Calculated properties

HSE06 predicts that interstitial C near the interface of SiO₂ on the polar faces of 4H-SiC (6.1 Å into the 4H-SiC from interface 2, the C face, (000-1), of 4H-SiC against SiO2, bonded to 1 C + 2 Si at charge +2, bonded to 4 Si at charge -2) (remark: one site in one model; this method missed its lab check) has an isotropic C-13 hyperfine coupling of the atom with the most spin (charge state 0) of 17.0 MHz.